| compound | system | theory | remark | quadrupole coupling C_Q of ⁶⁷Zn [MHz] |
|---|---|---|---|---|
| InGaZnO₄ (amorphous, quench rate = 3 K/ps) | Zn atom (bonded to 4 O at 1.97 to 2.07 Å), quenched structure 1, no defects | r2SCAN with semicore states | such values missed their lab check; a learned potential made the glass | -16.3 |